Calculated properties

Calculations on the recoil ejection of HfF4 from the surface of fluorinated monoclinic HfO<sub>2</sub>(001) with 7.6 bridging F per nm², then modified by replacing O with 2 F at 0.9 per nm² (collective outward surface-normal recoil of 12.74 eV on HfF<sub>4</sub> with its co-shared ligands, 3 Hf-O and 3 F-Hf substrate bonds, Hf 1.70 Å below the highest atom, 1.06 nm² cell, 0 K, one trajectory) with r2SCAN molecular dynamics (remark: may be off, as the trajectory didn't conserve energy well) yield a kinetic energy of the HfF4 along the normal (at 16.79 fs) of 10.70 eV, a kinetic energy of the HfF4 along the normal (at 37.59 fs) of 7.61 eV, a kinetic energy of the HfF4 along the normal (at 58.58 fs) of 5.51 eV, a kinetic energy of the HfF4 along the normal (at 85.58 fs) of 3.70 eV, a kinetic energy of the HfF4 along the normal (at 117.35 fs) of 2.71 eV and a kinetic energy of the HfF4 along the normal (at 154.68 fs) of 2.37 eV.